HSE06@PBE run on (110)-oriented orthorhombic SnSiO4 surface (C222_1), 10.2 Å film finished: theoretical minimum direct energy gap = 4.496 eV
PBE run on L10 FePt (P4/mmm), (110) surface, 11.4 Å film (remark: doubtful) finished: spin polarisation near the Fermi level = -39.98 %
HSE06@PBE run on (100)-oriented orthorhombic GeSiO4 surface (Pmn2_1), 7.0 Å film finished: theoretical band gap = 2.90 eV
PBE run on (11-20)-oriented hexagonal In2Bi surface (P-6m2), 5.4 Å film finished: E_vac − EF = 3.87 eV